{"compound": "a-InGaZnO4 at a low density of 5.24 g/cm³", "system": "O atom (of those within 4 Å) whose 1s level changes most at an O vacancy (charge 0)", "method": "LAK with a full core hole on r²SCAN geometries", "remark": "such values missed their lab check; a learned potential made the glass; some sites include a lasting rearrangement of the glass", "shift of the centroid of the O K-edge absorption (relative to the same atom without the defect, mean over 17 sites) [eV]": 0.05, "shift of the centroid of the O K-edge absorption (relative to the same atom without the defect, lowest of 17 sites) [eV]": -0.27, "shift of the centroid of the O K-edge absorption (relative to the same atom without the defect, highest of 17 sites) [eV]": 0.52, "scatter (1σ) of the shift of the centroid of the O K-edge absorption (over 17 sites) [eV]": 0.23, "shift of the centroid of the O K-edge absorption (relative to the same atom without the defect, mean over the 4 sites where it's bonded to 1 In and 2 Ga) [eV]": 0.25, "shift of the centroid of the O K-edge absorption (relative to the same atom without the defect, mean over the 3 sites where it's bonded to 1 In, 1 Ga and 1 Zn) [eV]": -0.01}